Simulation summary

interstitial F in amorphous In-Ga-Zn oxide (In:Ga:Zn = 3:1:1), at a site where it rests at charge -1 as a fluoride ion, with F bonded to In at 2.23 Å, In at 2.35 Å, In at 2.53 Å, Fermi level at the conduction band minimum, against ½F2 by HSE06 hybrid DFT (remark: a learned potential made the glass; not checked against measurements; one site in one model) → formation energy at charge -1 -2.96 eV
rhombohedral ZnInGaO4 (space group R3m), substitutional tantalum impurity at the gallium site (Ta_Ga), ordered host, defect charge +2, defect density 1E20/cm³, carrier scattering of phonons omitted, direction-averaged by r2SCAN + T-matrix and Boltzmann transport (remark: this method missed its lab check on dopants that give free carriers; the defect's scattering is probably a little low; the real, disordered material conducts heat much less well) → phonon heat conductivity at a temperature of 200 K 31.5 W/mK, phonon heat conductivity at a temperature of 400 K 14.7 W/mK, phonon heat conductivity at a temperature of 600 K 9.72 W/mK
rocksalt (RS) AlN supercell with 12.5 substitutional Be atoms per 100 cation sites and 4.17 compensating vacancies per 100 N sites, zero stress, one Al42Be6N46 special quasirandom structure (SQS) by DFT-LDA (remark: not checked against measurements) → a 3.997 Å
Al$_7$BN$_8$ (space group Cm, No. 8), substitutional zinc impurity at the boron site, ordered structure, atoms exchanged with the bulk elements by rev-vdW-DF2 with HSE06 band edges (remark: not converged with the cell's size; not checked against measurements) → defect formation energy at mid-gap 0.45 eV, defect charge state q (E_F at midgap) -1 e
reaction NiCp2(g) + 2/3 Si3H8(g) → NiSi2(s) + 2 CpH(g) + 5/3 H2(g) by r2SCAN+rVV10//rev-vdW-DF2 (remark: this method missed its lab check, putting depositions too far uphill) → reaction energy from total electronic energies -2.10 eV, reaction Gibbs energy at 200 °C with all gaseous species at partial pressures of 1 bar -3.05 eV, reaction Gibbs energy at 300 °C with all gaseous species at partial pressures of 1 bar -3.25 eV, reaction Gibbs energy at 400 °C with all gaseous species at partial pressures of 1 bar -3.45 eV
COS adsorbed on fluorinated α-Al2O3(0001), with 15.3 bridging F per nm², coverage 0.73 per nm², intact by HSE06-D3//r2SCAN+rVV10 (remark: not checked against measurements) → adsorbate binding energy E_b (more negative = stronger binding) -0.25 eV
Ga-doped m-Hf0.5Zr0.5O2 (P21/c), 6.25 cat% Ga, with 1.56% compensating O vacancies, zero stress, one Hf15Zr15Ga2O63 special quasirandom structure (SQS) by HSE06 on r2SCAN+rVV10 geometries (remark: not checked against measurements) → offset of the highest occupied level from that of the polar Pca2_1 phase, aligned at the anions 0.03 eV, conduction band minimum relative to that of the polar Pca21 phase (aligned at the anions) 0.23 eV
monoclinic HfO2 (space group P2_1/c), substitutional tungsten impurity at the hafnium site (W_Hf), charge +1, spin 1/2, about C1 symmetry, nucleus: Hf with 7 O at 2.03 to 2.24 Å, 3.3 Å from the atom with the most spin by r2SCAN on HSE06 geometries → Voronoi spin population of the atom 0.001 electrons